DFT results

Crystal, Theory, TS Si···F distance (bond cleavage) [Å], "ν_imag of the transition state (magnitude, slab frozen) [1/cm]", net Bader charge of the adsorbate at the transition state [e], Zero-point energy contribution to the forward activation barrier [eV]
dissociation of SiFCH3* into SiCH3* and F* on Si-terminated hexagonal MoSi2(10-11), rev-vdW-DF2, 1.80, 78, -0.28, -0.02